Simulation summary

| Compound | Case | Theory | Remark | Smallest bonded Ru–Ru distance [Å] | d_max(Ru–Ru) [Å] | Distance from surface Ru to the bonded O atom of the adsorbate [Å] | Distance from surface Ru to the bonded C atom of the adsorbate [Å] |
|---|---|---|---|---|---|---|---|
| Ru(0001) with one hcp-bound O atom per four top-layer Ru atoms (2×2 periodicity) | surface Ru atom (bonded to 9 Ru, and to O and C of the adsorbate; 1.2 Å below the adsorbate-free surface's top heavy atom; one of 2 alike) beside reacted RuCpEt(CO)2 (split into C7H5O2Ru (on Ru) and C2H5 (on Ru)), at a coverage of 0.99/nm² | r2SCAN+rVV10 | other products may be lower | 2.56 | 2.75 | 2.16 | 2.24 |